Task: estimate the GGA-PBEsol result for a film, in (101) orientation, of Sc3CuAl2 (around 12 Å thick, {310} surface in the parent cubic setting, substitutional Mg on the outermost Al sites).
Answer: density of states N(E) averaged over approximately EF ± 0.2 eV 0.867 states/eV per atom

Q: What does rMS-RPBEl give for CrRh6Ga (P4/mmm)?
A: The density of states N(E) averaged over approximately EF ± 0.4 eV is 0.913 states/eV per atom, the DOS spin polarization near EF is 14.01 % and the largest local magnetic moment (spin contribution) is 1.958 Bohr magnetons.